DFT results

formula	symmetry	theory	result
MoOS	P4/nmm, no. 129	PBE+D3(BJ)	second-order elastic constant C33 73.97 GPa; second-order elastic constant C44 4.21 GPa
ZrSiC2	P63mc	DFT (PBEsol)	second-order elastic constant C33 251.2 GPa; second-order elastic constant C44 17.79 GPa; direction-averaged hole mass m_h (harmonic mean) 0.203 m_0